Crystal; System; Theory; Remark; Relaxation contribution to the Zn 2p3/2 chemical shift with respect to the substrate peak [eV]
hydroxylated (0001) slab of wurtzite ZnO (bridging OH: 5.6 nm⁻²); "surface Zn atom (bonded to 4 O; 1.3 Å below the adsorbate-free surface's top heavy atom; one of 2 alike) beside intact adsorbed N2H4, coverage = 0.92/nm2"; r²SCAN ΔSCF on r²SCAN+rVV10 geometries; "the slab has an unscreened polarization field; a bond of the surface opens"; 0.26